Q: What does r2SCAN give for Cu3Zn2Ga3S8 (P-4)?
A: The formation energy per atom is -0.78 eV atom⁻¹.

Q: What does r2SCAN+U give for Ac2 Mn1 Ni1 O6 (No. 148)?
A: The volume is 12.2 Å³ per atom.

Q: What does r2SCAN give for Al24 Mn1 Ti7 (No. 99)?
A: The formation energy per atom is -0.40 eV atom⁻¹.

Q: What does r2SCAN give for KBaSr4Ti4V2N12 (P4mm)?
A: The formation energy per atom is -1.43 eV atom⁻¹.

Task: estimate the diffusion Monte Carlo on cohesion (with LDA's fixed nodes) result for Be2 C2 S1 Sc2 (No. 194).
Answer: DMC atomization energy per atom 5.61 eV atom⁻¹

Task: estimate the r2SCAN result for Al2 S5 Sr1 Zn1 (No. 33).
Answer: volume 23.0 Å³ per atom

Task: estimate the r2SCAN+rVV10 result for As5 Nb1 Ti3 (No. 189).
Answer: ρ 6.45 g/cm^3, E_hull (compound itself excluded from the hull) 267 meV atom⁻¹, atomisation energy per atom 4.76 eV atom⁻¹ and DOS(E_F) 0.45 per eV per atom

Q: What does r2SCAN+rVV10 give for Bi2Sb3P3 (P-1)?
A: The volume is 29.3 Å³ per atom.

Task: estimate the r2SCAN+U result for FeO (I-4m2).
Answer: formation energy per atom -1.37 eV atom⁻¹
In experiments on FeO (Fm-3m), the formation enthalpy is -272 kJ/mol.

Task: estimate the r2SCAN result for Ba1 Cu3 O4 (No. 65).
Answer: maximum atomic magnetic moment μ_max 0.57 Bohr magnetons and μ_0M_s 0.00 T

Q: What does HSE06 give for Ca1 Mg3 Te4 (No. 166)?
A: The calculated energy gap is 1.52 eV.

Task: estimate the r2SCAN result for TiW3Si2 (P1).
Answer: net spin moment 0.00 μB per atom